{"compound": "Rb2PbInCl5", "space_group": "Cmc21", "method": "r2SCAN+rVV10", "convex hull distance ΔE_hull [meV atom⁻¹]": 64, "cohesive energy E_c [eV atom⁻¹]": 3.25, "mass density [g cm⁻³]": 3.90, "DFT+SOC formation energy [eV atom⁻¹]": -1.666}
{"compound": "rhombohedral Bi2CaFeO6", "space_group": "R3, #146", "method": "r2SCAN+U", "average Bader charge of Ca [e]": 1.58, "average Bader charge of Bi [e]": 2.02, "average Bader charge of Fe [e]": 1.90, "average Bader charge of O [e]": -1.25}
{"compound": "monoclinic Cs3SiTe3", "space_group": "C2/m, #12", "method": "r2SCAN+rVV10", "EFG V_zz (Si) [×10²¹ V/m²]": -2.01, "asymmetry parameter η of the Si EFG tensor": 0.02}
{"compound": "orthorhombic Al3InLa2", "space_group": "Fmmm, #69", "method": "DFT-r2SCAN", "average Bader charge of La [e]": 1.41, "average Bader charge of In [e]": -1.74, "average Bader charge of Al [e]": -0.36}
{"compound": "tetragonal CCeCr2Si2", "space_group": "P4/mmm, #123", "method": "DFT-r2SCAN", "bulk resistivity times mean free path along the axis where the product is largest [×10⁻¹⁶ Ω m²]": 21.2, "degree of spin polarization of the current [%]": 15}
{"compound": "BaYMn2O5", "space_group": "P4/mmm", "method": "r2SCAN+U", "density of states at the Fermi energy [per eV per atom]": 0.083}
{"compound": "orthorhombic AuCu3Zr4", "space_group": "Pmm2, #25", "method": "DFT-r2SCAN", "average Bader volume of Zr [Å³]": 16.3, "average Bader volume of Cu [Å³]": 18.6, "average Bader volume of Au [Å³]": 24.6}
{"compound": "hexagonal As2CuNa3Rb2", "space_group": "P6_3/mmc, #194", "method": "r2SCAN+rVV10 shifted to the HSE06 gap", "n_o(589 nm)": 2.68, "refractive index along the c axis at 589 nm": 4.24}
{"compound": "rhombohedral Ac3O8PuRb4", "space_group": "R-3m, #166", "method": "r2SCAN+U", "4p-projected electron count per Rb site in the occupied bands": 5.9, "Rb 4p-band center vs. VBM (occupied states) [eV]": -12.32, "6d-projected electron count per Ac site in the occupied bands": 1.1, "Ac 6d-band center vs. VBM (occupied states) [eV]": -3.51, "5f-projected electron count per Ac site in the occupied bands": 0.4, "Ac 5f-band center vs. VBM (occupied states) [eV]": -2.96}
{"compound": "tetragonal As2NbTi2", "space_group": "P4/mbm, #127", "method": "DFT-r2SCAN", "3d-projected electron count per Ti site in the occupied bands": 3.0, "DOS-weighted average of E − E_F over occupied Ti 3d states [eV]": -2.23, "4d-projected electron count per Nb site in the occupied bands": 4.5, "DOS-weighted average of E − E_F over occupied Nb 4d states [eV]": -2.29, "4s-projected electron count per As site in the occupied bands": 1.5, "DOS-weighted average of E − E_F over occupied As 4s states [eV]": -12.35}
{"compound": "trigonal GdO2SeY", "space_group": "P3m1, #156", "method": "DFT-r2SCAN", "atomic volume [A^3/atom]": 17.7}
{"compound": "rhombohedral AlO12Rb2Te3", "space_group": "R-3m, #166", "method": "DFT-r2SCAN", "EFG V_zz (Rb) [×10²¹ V/m²]": 0.74, "asymmetry parameter η of the Rb EFG tensor": 0.00, "size of the Rb NMR quadrupolar coupling C_Q [MHz]": 2.40, "Rb NQR frequency ν_NQR (highest line) [MHz]": 1.20, "EFG V_zz (Al) [×10²¹ V/m²]": -0.16, "asymmetry parameter η of the Al EFG tensor": 0.00}
{"compound": "orthorhombic S5SbSc7", "space_group": "Cmcm, #63", "method": "DFT-r2SCAN", "heat of formation [eV atom⁻¹]": -1.82}
{"compound": "monoclinic Ba2O6PoPu", "space_group": "C2/m, #12", "method": "DFT-r2SCAN", "density-of-states mass of conduction electrons [m0]": 2.3, "N_c at 300 K [cm^-3]": 8.5e+19, "ΔE to next CB (same spin) [eV]": 0.25, "ΔE from CBM to opposite-spin CBM [eV]": 1.10, "hole effective mass m_p* [m0]": 2.2, "valence band DOS mass [m0]": 1.4}
{"compound": "Ni3Te2Se4", "space_group": "C2/m", "method": "DFT-r2SCAN", "elastic shear modulus [GPa]": 41.4, "Young's modulus E [GPa]": 104, "Poisson's coefficient ν": 0.26, "mass density [g cm⁻³]": 7.03, "bulk modulus B [GPa]": 72.7, "universal anisotropy": 0.28}
{"compound": "MgAu2F8", "space_group": "I-4", "method": "r2SCAN shifted to the HSE06 gap", "long-wavelength limit of the optical refractive index n_∞": 1.68, "optical permittivity ε_opt": 2.82, "real refractive index (589 nm)": 1.71, "long-wavelength birefringence": 0.193, "birefringence value (Δn) at λ = 589 nm": 0.211, "Abbe number V_d": 36}